DFT results

With RPBE//rev-vdW-DF2, we obtain for the reaction Mo((CH3)3CN)2(N(CH3)2)2* → Mo(CH3C(CH2)(CH3)N)((CH3)3CN)(N(CH3)2)2* + H* on Mo(321) precovered with 5.4 Al per nm² (surface cell area 1.67 nm²) (remark: the clean surface was searched harder than the layer) a TS energy shift, covered minus clean surface, gas-referenced of 1.75 eV. Calculations on the dissociation step Ru(CO)2(ad) → Ru(CO)(ad) + CO(ad) on Ru(0001) precovered with 7.9 × 10¹⁴ CO/cm² (surface cell area 1.02 nm²) with r2SCAN+rVV10//rev-vdW-DF2 (remark: the same calculation in rev-vdW-DF2 missed its lab check on clean surfaces' barriers; the barrier may be too high, as the path starts above the reactants' lowest state) yield a TS energy shift, covered minus clean surface, gas-referenced of 1.66 eV.